HISS gives a vacancy on the P sublattice (V_{P}) in ZB InP (net spin 0 μB at charge +3 and 1 μB at charge +2) (remark: one charge is never the lowest (negative U); such values missed their lab check) a reorganisation energy λ for q = +3, starting at the q = +2 equilibrium geometry of 0.53 eV, a Huang–Rhys factor for lattice relaxation after the charge-state change +2 → +3, evaluated in charge state +3 of 50, a ħΩ (charge +3, +3/+2 configuration coordinate) of 10 meV, a reorganisation energy λ for q = +2, starting at the q = +3 equilibrium geometry of 0.45 eV, a Huang–Rhys factor for lattice relaxation after the charge-state change +3 → +2, evaluated in charge state +2 of 44 and a ħΩ (charge +2, +3/+2 configuration coordinate) of 10 meV.